{"formula": "HfO2(-111) (monoclinic, fluorinated, F coverage 18.3 nm⁻²)", "case": "Cl atom (bonded to Mo; one of 2 alike) of intact adsorbed MoO2Cl2, surface concentration Γ = 0.76 nm⁻²", "xc": "r²SCAN on r²SCAN+rVV10 geometries", "remark": "the surface is metastable, as it has a lower form; a bond of the surface opens", "atoms-in-molecules (AIM) charge on Cl in the ground state [e]": -0.39, "net Bader charge of the core-ionized chlorine atom, core-hole charge included [e]": 0.17, "gain in QTAIM electron population of the adsorbate due to the core hole (exaggerates the charge transfer)": 0.12, "initial-state Cl 2p3/2 CLS range over like atoms (max − min) [eV]": 0.20}
{"formula": "NH2- and NH-covered beta-phase Si3N4(0001) (6.0 and 6.0 per nm², respectively)", "case": "Cl atom (bonded to Ga; accepting an H bond from N; one of 3 alike) of intact adsorbed GaCl3, surface concentration Γ = 0.67 nm⁻²", "xc": "r²SCAN on r²SCAN+rVV10 geometries", "atoms-in-molecules (AIM) charge on Cl in the ground state [e]": -0.62, "net Bader charge of the core-ionized chlorine atom, core-hole charge included [e]": 0.10, "gain in QTAIM electron population of the adsorbate due to the core hole (exaggerates the charge transfer)": 0.13, "initial-state Cl 2p3/2 CLS range over like atoms (max − min) [eV]": 0.19}
{"formula": "clean (010)-oriented NiSi surface (Pnma convention, b shorter than a and c)", "case": "Cl atom (bonded to Sn, and to Ni of the surface) of intact adsorbed SnCl4, surface concentration Γ = 0.89 nm⁻²", "xc": "r²SCAN on r²SCAN+rVV10 geometries", "remark": "the thin slab distorts; the surface is metastable, as it has a lower form; partly dissociated, with a bond stretched by over 18%; at best metastable, as a reacted form is lower", "atoms-in-molecules (AIM) charge on Cl in the ground state [e]": -0.55, "net Bader charge of the core-ionized chlorine atom, core-hole charge included [e]": -0.01, "gain in QTAIM electron population of the adsorbate due to the core hole (exaggerates the charge transfer)": 0.59}
{"formula": "low-cristobalite SiO2 (101) facet carrying trimethylsilyloxy groups at 2.4/nm² and OH at 2.4/nm²", "case": "Cl atom (in Cl3Hf; bonded to Hf; one of 3 alike) of the adsorbed product of the step O-H* + HfCl4 → O-HfCl3* + HCl, surface concentration Γ = 0.61 nm⁻²", "xc": "r²SCAN on r²SCAN+rVV10 geometries", "remark": "one of several forms of this termination; the product may have lower forms", "atoms-in-molecules (AIM) charge on Cl in the ground state [e]": -0.57, "net Bader charge of the core-ionized chlorine atom, core-hole charge included [e]": 0.10, "gain in QTAIM electron population of the adsorbate due to the core hole (exaggerates the charge transfer)": 0.17, "initial-state Cl 2p3/2 CLS range over like atoms (max − min) [eV]": 0.16}
{"formula": "Si(100)-(2×1), with one H on each dimer atom", "case": "Cl atom (in Cl3Hf; bonded to Hf; one of 3 alike) of the adsorbed product of the step Si-H* + HfCl4 → Si-HfCl3* + HCl, coverage 0.85 per nm²", "xc": "r²SCAN on r²SCAN+rVV10 geometries", "remark": "the product may have lower forms; less sure, as electrons probably drifted into a level that the hole pulls down", "net Bader charge of the core-ionized chlorine atom, core-hole charge included [e]": 0.10, "gain in QTAIM electron population of the adsorbate due to the core hole (exaggerates the charge transfer)": 0.31}
{"formula": "OH-terminated amorphous Al2O3 (7.2 OH nm⁻²)", "case": "Cl atom (bonded to 3 F) of intact adsorbed ClF3, surface concentration Γ = 0.90 nm⁻²", "xc": "r²SCAN on r²SCAN+rVV10 geometries", "remark": "one small patch, and a learned potential made the glass; the surface is metastable, as it has a lower form; at best metastable, as a reacted form is lower", "atoms-in-molecules (AIM) charge on Cl in the ground state [e]": 1.20}
{"formula": "Ru(0001) surface with a 1/4 ML p(2×2) oxygen adlayer in hcp hollow sites", "case": "Cl atom (in Cl2Si; bonded to Si, and to Ru of the surface) of reacted SiCl4 (split into Cl2Si (on O and Ru) and 2 × Cl (on Ru)), surface concentration Γ = 0.99 nm⁻²", "xc": "r²SCAN on r²SCAN+rVV10 geometries", "remark": "other products may be lower", "atoms-in-molecules (AIM) charge on Cl in the ground state [e]": -0.65, "net Bader charge of the core-ionized chlorine atom, core-hole charge included [e]": -0.06, "gain in QTAIM electron population of the adsorbate due to the core hole (exaggerates the charge transfer)": 0.67}
{"formula": "Mo(110) with one threefold-site O atom per two top-layer Mo atoms (2×1 periodicity)", "case": "Cl atom (in AlCl2; bonded to Al; Cl-Al 2.12 Å) of reacted AlCl3 (split into AlCl2 (on O) and Cl (on Mo)), surface concentration Γ = 0.89 nm⁻²", "xc": "r²SCAN on r²SCAN+rVV10 geometries", "remark": "other products may be lower", "atoms-in-molecules (AIM) charge on Cl in the ground state [e]": -0.79, "net Bader charge of the core-ionized chlorine atom, core-hole charge included [e]": -0.03, "gain in QTAIM electron population of the adsorbate due to the core hole (exaggerates the charge transfer)": 0.27}
{"formula": "Ir(111) slab with a p(2×2) array of O adatoms in threefold fcc positions (¼ monolayer)", "case": "Cl atom (bonded to Cl, and to Ir of the surface) of intact adsorbed Cl2, surface concentration Γ = 0.98 nm⁻²", "xc": "r²SCAN on r²SCAN+rVV10 geometries", "remark": "at best metastable, as a reacted form is lower", "atoms-in-molecules (AIM) charge on Cl in the ground state [e]": -0.08, "net Bader charge of the core-ionized chlorine atom, core-hole charge included [e]": 0.14, "gain in QTAIM electron population of the adsorbate due to the core hole (exaggerates the charge transfer)": 0.95}
{"formula": "amorphous InGaZnO4 with 6.9 OH per nm²", "case": "Cl atom (bonded to Zr; accepting an H bond from O; Cl-Zr 2.59 Å; one of 3 alike) of intact adsorbed ZrCl4, coverage 0.86 per nm²", "xc": "r²SCAN on r²SCAN+rVV10 geometries", "remark": "one small patch, and a learned potential made the glass; the surface is metastable, as it has a lower form; a bond of the surface opens", "atoms-in-molecules (AIM) charge on Cl in the ground state [e]": -0.71, "net Bader charge of the core-ionized chlorine atom, core-hole charge included [e]": -0.01, "gain in QTAIM electron population of the adsorbate due to the core hole (exaggerates the charge transfer)": 0.16, "initial-state Cl 2p3/2 CLS range over like atoms (max − min) [eV]": 0.11}
{"formula": "MgO(111) (hydroxylated, bridging OH: 13.1 nm⁻²)", "case": "Cl atom (bonded to Al; accepting an H bond from O; one of 3 alike) of intact adsorbed AlCl3, surface concentration Γ = 1.09 nm⁻²", "xc": "r²SCAN on r²SCAN+rVV10 geometries", "atoms-in-molecules (AIM) charge on Cl in the ground state [e]": -0.81, "net Bader charge of the core-ionized chlorine atom, core-hole charge included [e]": 0.00, "gain in QTAIM electron population of the adsorbate due to the core hole (exaggerates the charge transfer)": 0.14}
{"formula": "clean Ge(100)-p(2×2) surface with asymmetric dimers", "case": "Cl atom (in ClMoO2; bonded to Mo) of the adsorbed product of the step MoO2Cl2 → MoO2Cl* + Cl*, surface concentration Γ = 0.78 nm⁻²", "xc": "r²SCAN on r²SCAN+rVV10 geometries", "remark": "the product may have lower forms; less sure, as electrons probably drifted into a level that the hole pulls down", "net Bader charge of the core-ionized chlorine atom, core-hole charge included [e]": 0.10, "gain in QTAIM electron population of the adsorbate due to the core hole (exaggerates the charge transfer)": 0.54}
{"formula": "bare, unpassivated (110) RuAl", "case": "Cl atom (bonded to Al and 2 Ru of the surface; one of 2 alike) of reacted Cl2 (split into 2 × Cl (on Al and Ru)), surface concentration Γ = 1.00 nm⁻²", "xc": "r²SCAN on r²SCAN+rVV10 geometries", "remark": "other products may be lower", "atoms-in-molecules (AIM) charge on Cl in the ground state [e]": -0.64, "net Bader charge of the core-ionized chlorine atom, core-hole charge included [e]": -0.12, "gain in QTAIM electron population of the adsorbate due to the core hole (exaggerates the charge transfer)": 0.50}
{"formula": "bare, unpassivated (110) GaAs", "case": "Cl atom (bonded to Ga of the surface) of reacted HCl (split into Cl (on Ga) and H (on As)), surface concentration Γ = 0.74 nm⁻²", "xc": "r²SCAN on r²SCAN+rVV10 geometries", "remark": "other products may be lower", "atoms-in-molecules (AIM) charge on Cl in the ground state [e]": -0.65, "net Bader charge of the core-ionized chlorine atom, core-hole charge included [e]": 0.05, "gain in QTAIM electron population of the adsorbate due to the core hole (exaggerates the charge transfer)": 0.31}
{"formula": "AlN(0001), with three F for every four top Al atoms", "case": "Cl atom (in Cl3Si; bonded to Si; Cl-Si 1.98 Å; one of 2 alike) of reacted SiCl4 (split into Cl3Si (on F) and Cl (on Al)), coverage 1.00 per nm²", "xc": "r²SCAN on r²SCAN+rVV10 geometries", "remark": "the slab has an unscreened polarization field; other products may be lower", "atoms-in-molecules (AIM) charge on Cl in the ground state [e]": -0.67, "net Bader charge of the core-ionized chlorine atom, core-hole charge included [e]": 0.09, "gain in QTAIM electron population of the adsorbate due to the core hole (exaggerates the charge transfer)": 0.11, "initial-state Cl 2p3/2 CLS range over like atoms (max − min) [eV]": 0.09}
{"formula": "pristine CoSi2(111) terminated by a complete Si–Co–Si triple layer", "case": "Cl atom (bonded to Si and Co of the surface; one of 2 alike) of reacted SiCl4 (split into Cl2Si (on Co) and 2 × Cl (on Co and Si)), surface concentration Γ = 0.91 nm⁻²", "xc": "r²SCAN on r²SCAN+rVV10 geometries", "remark": "other products may be lower", "atoms-in-molecules (AIM) charge on Cl in the ground state [e]": -0.65, "net Bader charge of the core-ionized chlorine atom, core-hole charge included [e]": -0.09, "gain in QTAIM electron population of the adsorbate due to the core hole (exaggerates the charge transfer)": 0.54}
{"formula": "RhAl", "sg": "Pm-3m", "case": "interstitial Cl, most stable site, Cl next to 2 Al and 4 Rh", "xc": "DFT-r2SCAN", "net Bader charge of chlorine [e]": -1.01, "volume of the Cl atom's Bader basin [Å3]": 14.4}